DFT results

DFT-r2SCAN predicts that neutral Vac_In in In4NPAs2 (space group P-42m, no. 111) (32-atom supercell, referenced to the pure elements) has a defect formation enthalpy ΔH_f of 3.5 eV.

MS2 gives neutral Li_i in alpha-CaB2H8 (space group Fddd, no. 70) (44-atom supercell, referenced to the pure elements) (remark: doubtful: it includes the strain energy of another functional's geometry) a defect formation enthalpy ΔH_f of 1.1 eV.

SevenNet-0+D3(BJ) (machine-learned potential) predicts that neutral Vac_O (site 2 of 3) in strontium bismuth oxide Sr2Bi2O5 (space group P21/c, no. 14) (36-atom supercell, referenced to the pure elements) has a defect formation enthalpy ΔH_f of 3.4 eV.

WC predicts that a neutral Ba vacancy (next to 4 Ba and 4 Ca) in Ba9SrCa2 (space group P4/mmm) (24-atom cell, from the pure elements) (remark: doubtful: it includes the strain energy of another functional's geometry) has a defect formation enthalpy ΔH_f of 2.5 eV.

AM05 predicts that neutral Vac_Cd (site 4 of 4) in Cd4Hg2Se5Te (space group Cm, no. 8) (36-atom supercell, referenced to the pure elements) (remark: doubtful: it includes the strain energy of another functional's geometry) has a defect formation enthalpy ΔH_f of 2.8 eV.

PET-OMAD-S (machine-learned potential) gives a neutral W vacancy (6-fold site) in Ta2W2S7Te (space group P1) (24-atom cell, from the pure elements) (remark: doubtful: it includes the strain energy of another functional's geometry) a defect formation enthalpy ΔH_f of 5.3 eV.

DFT-r2SCAN predicts that neutral Vac_Ga (next to 1 Fe, 9 Ga and 1 Mn) in Mn-Fe-Ga compound MnFeGa12 (space group Amm2, no. 38) (28-atom supercell, referenced to the pure elements) (remark: doubtful: a label or description may not fit the structure that was computed) has a defect formation enthalpy ΔH_f of -0.5 eV.

PET-OMat-S (machine-learned potential) gives neutral Sr_Mg in strontium magnesium nitride Sr6Mg2N (space group Fm-3m, no. 225) (36-atom supercell, referenced to the pure elements) a defect formation enthalpy ΔH_f of 0.6 eV.

DFT-PBEsol predicts that neutral Ge_Ni in palladium nickel germanide PdNiGe (space group P4/nmm, no. 129) (24-atom supercell, referenced to the pure elements) has a defect formation enthalpy ΔH_f of 2.8 eV.

MACE-MPA-0 (machine-learned potential) gives neutral Pd_Pt in Sc-Pt-Pd compound Sc2PtPd (space group P4/mmm, no. 123) (32-atom supercell, referenced to the pure elements) a defect formation enthalpy ΔH_f of 0.7 eV.

rVV10 gives a neutral Te interstitial in Hf3Sn2Se5Te5 (space group P1) (30-atom cell, from the pure elements) a defect formation enthalpy ΔH_f of 0.8 eV.

r2SCAN+D3(BJ) gives neutral Zn_Mg (site 2 of 2) in Mg2Zn4S5Se (space group Cm, no. 8) (36-atom supercell, referenced to the pure elements) a defect formation enthalpy ΔH_f of 1.4 eV.

PET-OMat-S (machine-learned potential) predicts that neutral Vac_Ga (5-fold site) in La-Pt-Zn-Ga compound La2Pt4ZnGa3 (space group P-4m2, no. 115) (30-atom supercell, referenced to the pure elements) has a defect formation enthalpy ΔH_f of 1.9 eV.

PET-OMat-S (machine-learned potential) gives a neutral Sn vacancy (next to 2 Si and 2 Sn) in Si4GeSn3 (space group Cmm2) (32-atom cell, from the pure elements) a defect formation enthalpy ΔH_f of 1.7 eV.

DFT-HSE06 gives neutral Ta_Nb (site 2 of 2) in tantalum niobium chromium carbide Ta3Nb2CrC6 (space group P3m1, no. 156) (48-atom supercell, referenced to the pure elements) (remark: doubtful: it includes the strain energy of another functional's geometry) a defect formation enthalpy ΔH_f of -0.1 eV.

DFT-r2SCAN gives neutral Vac_Fr (8-fold site) in francium lutetium fluoride Fr3LuF6 (space group I4/m, no. 87) (30-atom supercell, referenced to the pure elements) a defect formation enthalpy ΔH_f of 6.2 eV.